Computed values

* CaIn$_{4}$Bi$_{2}$ [#12]: HSEsol+SOC calculated band gap 0.00 eV
* NaO$_{2}$Cl [#15]: AK13 calculated band gap 3.55 eV
* Zr2CrAu [Fm-3m]: DFT (PBEsol) lowest zone-center optical phonon frequency (negative if imaginary) 131.2 cm^-1
* TaNbWRu3 [Pm]: DFT (PBEsol) polycrystalline P-wave velocity 5.464 km s⁻¹, v$_{t}$ (polycrystal) 2.683 km s⁻¹, Debye temperature (elastic) 362.1 K
* KIrTe$_{2}$ [#194]: r2SCAN meta-GGA atomic volume 28.3 Å³/atom
* LiTaOsPb [#216]: r2SCAN meta-GGA ρ 14.77 g/cm^3, average nearest-neighbor distance ⟨d$_{NN}$⟩ 2.775 Å, a-axis lattice constant 6.408 Å, average nearest-neighbor distance at the 8-coordinate Pb site 2.775 Å
* Sc2InAlN4 [Pm]: SevenNet-l3i5 (machine-learned potential) lowest zone-center optical phonon frequency (negative if imaginary) 109.8 cm^-1
* NiAlGe [F-43m], at 4 GPa: HSE06 hybrid DFT calculated band gap 0.00 eV
* normal spinel magnesium aluminate, under biaxial strain of -3% in the (110) plane, other dimensions fixed: DSH calculated lowest direct bandgap 9.608 eV
* Cs$_{2}$CaCdP$_{2}$ [#115]: r2SCAN meta-GGA average electron effective mass 0.22 m₀
* LaHf2Ga2 [I4/mmm]: DFT (PBEsol) E$_{f}$ -0.38 eV/atom
* Li$_{7}$P [#225]: BLYP calculated band gap 0.00 eV